First-principles data

Q: What does DFT (PBEsol) give for Si on the C site (Si_{C}) in hexagonal Cr2W2CN3 (space group P-6m2, no. 187) (site fraction 1/4)?
A: The N(E) within ~0.4 eV of EF is 0.546 states/eV per atom.

Q: What does DFT (PBEsol) give for La substituting for Y in Ba2YB2O6Cl (space group P21/m) (1 in 4)?
A: The energy of substitution is 0.63 eV.

Task: estimate the DD-RSH-CAM result for the neutral S self-interstitial (S_{i}) in trigonal Nb2Na2Se3S (space group P3m1, no. 156) (32-site supercell).
Answer: calculated widest band gap in the vicinity of the Fermi level 0.967 eV and calculated occupied-unoccupied gap 0.967 eV

Q: What does HSE06 hybrid DFT give for the (100) surface of Ca3Ag2F8 (space group P2/m) (6.7 Å film)?
A: The IP is 7.10 eV.